DFT results

* monoclinic Ni2Mn3O8 (space group #12): r2SCAN+U total magnetic moment per atom 0.38 μ_B/atom
* monoclinic Na15Pt8InH16F64 (space group #5): DFT (r2SCAN) E_f -2.08 eV per atom
* Ti3IrN (space group Imma): DFT (r2SCAN) atomic volume 13.6 Å^3/atom
* orthorhombic Ti16CoC8As7 (space group #38): DFT (r2SCAN) (remark: the magnetic order is undecided) maximum local magnetic moment 1.38 Bohr magnetons, μ_0M_s 0.03 T, magnitude of the spin polarization at the Fermi level 9 %
* triclinic Be16Si16BiAs15P16 (space group #1): r2SCANh calculated band gap with SOC 1.54 eV, mass density 3.51 g/cm3, formation energy with respect to competing phases 22 meV per atom
* triclinic Ca2V2O7 (calcium pyrovanadate) (space group #2): HSEsol atomic volume 12.8 Å^3/atom
* Sr2ScRuO6 (space group C2/m): DFT (r2SCAN) E_f -2.77 eV per atom
* orthorhombic Gd2Co2Al (space group #71), (011)-oriented surface: DFT (r2SCAN) surface energy γ 1.23 J/m^2